Within DFT (PBE), tetragonal Cu2Sb (dicopper antimonide) (space group #129) is found to have a lattice constant a of 4.033 Å, a lattice constant c of 6.153 Å, a density of 8.260 g/cm³, a mean distance to the nearest neighbour of 2.619 Å and a shortest distance between two atoms of 2.593 Å. Measurements on it find a = 4, c = 6.103 Å (C38 type, tetragonal, X-ray diffraction) and a density of 8.339 g/cm³. C2As2Te (space group P-3m1) was studied in r2SCAN+D3(BJ), where its lattice constant a equals 3.150 Å and its lattice constant c equals 9.506 Å. hexagonal Ta3SnS6 (space group #193) was studied in DFT-LDA, where its lattice constant a equals 5.696 Å and its lattice constant c equals 14.37 Å. trigonal ordered Hf0.6Zr0.4S0.6Se1.4 (space group #156) was studied in r2SCAN+D3(BJ), where its lattice constant a equals 3.728 Å and its lattice constant c equals 30.48 Å.